DFT results

Compound & Symmetry & Case & Functional & Remark & Result \\
\hline
dissociation of adsorbed B2 into 2 B adatoms on the Si-terminated CoSi2(111) surface & - & - & r²SCAN+rVV10//rev-vdW-DF2 & not checked against measurements & reaction energy (each species adsorbed separately) 0.93 eV \\
potassium interstitial in hydrogenated SiCN glass, 21 at.% hydrogen & - & charge state q = +1, arithmetic mean over cells & PBEsol on r²SCAN geometries & not checked against measurements; the glass is a bond-switching model; the guest binds to a flaw of the glass in some cells; a lower path may be missing & barrier to migrate 10 Å from its lowest site 2.46 eV \\
BaPt2 & Fd-3m & r2SCAN structure & GGA-PBEsol & - & ballistic conductance per area (across the (001) plane) 0.424 ×10¹⁵ S/m²; ballistic conductance per area (across the (110) plane) 0.427 ×10¹⁵ S/m²; ballistic conductance per area (across the (111) plane) 0.423 ×10¹⁵ S/m² \\
pair of neutral C and Kr atoms in vacuum & - & energy: CM frame, scattering: classical, potential: repulsive part, state: lowest found & scalar-relativistic LDA & not checked against measurements & momentum-transfer cross section (at 100 eV) 2.55 Å²; momentum-transfer cross section (at 300 eV) 1.42 Å²; momentum-transfer cross section (at 1000 eV) 0.629 Å²; momentum-transfer cross section (at 3000 eV) 0.266 Å² \\